DFT results

compound & system & method & remark & distance from the sheet's mid-plane [Å] \\
\hline
one Ag atom on free-standing graphene with a divacancy whose 4 rim atoms are replaced by O & where it lands & r2SCAN+rVV10 & this method missed its lab check & 2.31 \\